Simulation summary

Q: What does DFT-PBE give for BaBr$_3$Cs (Pnma, No. 62)?
A: The ρ$_{calc}$ is 3.579 g/cm^3, the average nearest-neighbor distance ⟨d$_{NN}$⟩ is 3.323 Å, the cell length a is 8.969 Å, the b lattice parameter is 12.28 Å, the lattice parameter c is 8.591 Å and the average of the 6 shortest interatomic distances from the Ba site is 3.239 Å.
When BaBr3Cs (phase not stated) is measured, the density is 3.8 g/cm³ (single crystal, Eu-doped).

Task: estimate the DFT-PBE result for orthorhombic vanadium(V) oxide (Pmmn, No. 59) (at 5 GPa).
Answer: ρ$_{calc}$ 3.543 g/cm^3, average nearest-neighbor distance ⟨d$_{NN}$⟩ 1.696 Å and minimum distance from V to any other atom 1.592 Å
In experiments on V2O5 (rhombic, Pmmn) at ambient pressure, the density is 3.357 g/cm³ (291 K).

Q: What does DFT-PBE give for BiGe$_2$S$_8$Sb$_3$ (C222, No. 21)?
A: The ρ$_{calc}$ is 4.841 g/cm^3, the average nearest-neighbor distance ⟨d$_{NN}$⟩ is 2.719 Å, the cell length a is 7.804 Å, the b lattice parameter is 10.97 Å, the lattice parameter c is 7.819 Å and the average first-shell bond length around the S site is 2.754 Å.

Q: What does DFT-PBE give for Zr2TiSnS8 (C2/m) (C2/m order with 33% unlike pairs)?
A: The ρ$_{calc}$ is 3.615 g/cm^3, the average nearest-neighbor distance ⟨d$_{NN}$⟩ is 2.505 Å, the cell length a is 12.87 Å, the b lattice parameter is 7.402 Å, the lattice parameter c is 12.50 Å and the interaxial angle β in the conventional cell is 110.8 degrees.